First-principles data

Within r2SCAN meta-GGA, hexagonal Ba₅As₃ [P6₃/mcm] (biaxially strained by +1.5% in the (0001) plane) is found to have a V/N of 38 Å^3/atom.